DFT (PBEsol) predicts that a Ge-on-Ga substitution (GeGa) in ordered In0.25Ga0.75P0.25Sb0.75 in R3m, No. 160 (sublattice concentration 1/12) has an electronic DOS in a window of about ±0.4 eV centered on the Fermi energy of 0.127 states/eV per atom. r2SCAN meta-GGA gives Y3Ni2Ag3 in P-62m an a-axis length of 7.198 Å, a c-axis length of 3.617 Å, a calculated density of 7.240 g/cm^3, an average nearest-neighbor distance of 2.828 Å and an average bond length from Ni to its 9 closest atoms of 2.828 Å. DFT (PBEsol) predicts that a neutral Sn monovacancy (VSn) in intermetallic Ti5Ga2Sn in Fmmm, No. 69 (supercell size: 32 atoms) has an electronic DOS in a window of about ±0.4 eV centered on the Fermi energy of 1.113 states/eV per atom. HSE06 hybrid DFT predicts that the (101) face of barium rhodium boride (BaRhB) in P4/nmm, No. 129 (t_film = 10.8 Å) has a computed energy gap of 0.00 eV. r2SCAN meta-GGA predicts that C substituting for N (site 6 of 8) in Ga2AlB5N8 in R3m (3.12% C) has an a-axis length of 2.791 Å, a c-axis length of 55.45 Å, an avg. dopant–NN distance of 1.540 Å and a change in average atomic volume of 0.207 %. rev-vdW-DF2 predicts that a Cu-on-Pd substitution (CuPd) in lutetium palladium silicide (LuPd2Si2) in I4/mmm, No. 139 (sublattice concentration 1/10) has an electronic DOS in a window of about ±0.4 eV centered on the Fermi energy of 0.457 states/eV per atom. r2SCAN meta-GGA predicts that a neutral Co-on-Fe antisite defect (CoFe) in intermetallic NbFeCo4 in F-43m, No. 216 (24 atoms per supercell, pure elements as reference) (remark: doubtful: it includes the strain energy of another functional's geometry) has a formation energy E_f of 0.09 eV. r2SCAN meta-GGA gives Co3Ni3GeSi5 in Pmm2 an optical reflectance for 589 nm light of 48.38 %, a n(589 nm) of 3.559, an Im(ñ) at 589 nm of 2.607, a n(193 nm) of 1.978 and an Im(ñ) at 193 nm of 2.737. M11 predicts that Cs2LiAgBr3Cl in P4mm, No. 99 has a computed energy gap of 8.05 eV. r2SCAN meta-GGA gives an In-on-Ca substitution (InCa) (site 1 of 2) in sodium calcium silver bromide (NaCa2AgBr6) in R3, No. 146 (sublattice concentration 1/6) a net spin magnetisation per cell of 1 μB and a largest atomic spin magnetic moment of 0.377 μB. HSE06 hybrid DFT gives a neutral O monovacancy (VO) (next to 1 Mn and 2 Pt) in a sheet of manganese platinum oxide (MnPt3O8) (supercell size: 36 atoms) (remark: not the ground state) a computed maximum bandgap in the neighbourhood of the Fermi energy of 1.604 eV, a computed energy gap between occupied and unoccupied states of 1.604 eV, a net spin magnetisation per cell of 9 μB and a largest atomic spin magnetic moment of 3.072 μB. HSE06 hybrid DFT gives the (110) face of rhodium zinc germanide (Rh2ZnGe) in Fm-3m, No. 225 (t_film = 10.6 Å) an electronic DOS in a window of about ±0.2 eV centered on the Fermi energy of 0.254 states/eV per atom. HSE06 hybrid DFT gives the (10-10) face of intermetallic Cu2Al in P-3m1, No. 164 (t_film = 7.1 Å) (remark: doubtful: the cells may differ in a second way, such as a distortion that only some of them made, so their differences needn't come from the stated change) an electronic DOS in a window of about ±0.2 eV centered on the Fermi energy of 0.239 states/eV per atom. vdW-DF3-opt2 gives a sheet of TiSnPtSe6 in P312 (1 layer) an electron affinity of 5.56 eV. r2SCAN meta-GGA predicts that intermetallic Ni3Co2Pt in Pm, No. 6 has a calculated density of 11.71 g/cm^3, an average nearest-neighbor distance of 2.465 Å, an a-axis length of 6.181 Å, a length of lattice vector b of 2.567 Å, a c-axis length of 8.743 Å and a conventional unit-cell parameter β of 90.34 °. DFT (PBEsol) predicts that HfFePtAl in F-43m has an electronic DOS in a window of about ±0.4 eV centered on the Fermi energy of 0.497 states/eV per atom, a spin polarisation of the electronic states near the Fermi level of 43.28 % and a largest atomic spin magnetic moment of 1.088 μB. r2SCAN+SOC gives a neutral Sn monovacancy (VSn) (site 3 of 3) in ordered Si0.5Sn0.5 in C2, No. 5 (in the tin-rich limit, using a cell of 30 atoms) (remark: doubtful: it includes the strain energy of another functional's geometry) a formation energy E_f of 2.26 eV. PBEsol+SOC predicts that Fe3Al (triiron aluminide) in I4/mmm, No. 139 has an electronic DOS in a window of about ±0.2 eV centered on the Fermi energy of 0.890 states/eV per atom, a largest atomic spin magnetic moment of 2.315 μB and a maximum absolute local orbital moment of 0.065 μB. In experiments on Fe3Al (D03, Fm-3m), the ordered moment is 2.14 μB (for Fe, the other Fe site, not Fe1). MACE-MPA-0 (machine-learned potential) gives a Ni-on-Cr substitution (NiCr) (site 3 of 4) in thallium chromium selenide (TlCr3Se5) in P-1, No. 2 (sublattice concentration 1/12) a substitution energy of 0.90 eV. PET-OMat-S (machine-learned potential) predicts that a neutral Ga monovacancy (VGa) in AgGaGeSe4 in I-4, No. 82 (56 atoms per supercell, pure elements as reference) has a formation energy E_f of 3.00 eV. HSE06 hybrid DFT predicts that a Be-on-Cu substitution (BeCu) in β-CuCNS in P63mc, No. 186 (sublattice concentration 1/8) (remark: doubtful) has a net spin magnetisation per cell of 1 μB. DD-RSH-CAM predicts that Fe substituting for Si in ZnSiO3 in Ibam (1 in 8) (remark: doubtful) has a computed maximum bandgap in the neighbourhood of the Fermi energy of 4.331 eV. r2SCAN meta-GGA predicts that a Mn-on-Ag substitution (MnAg) (site 1 of 2) in BeAg2SiSe4 in I-4, No. 82 (6.25% Mn doping) (remark: doubtful: the moment doesn't fit the electron count, so bands are partly filled on this k-mesh) has a net spin magnetisation per cell of 4.25 μB and a largest atomic spin magnetic moment of 4.086 μB. DFT (PBEsol) predicts that intermetallic VSn in P6/mmm, No. 191 has a formation enthalpy of -0.09 eV per atom.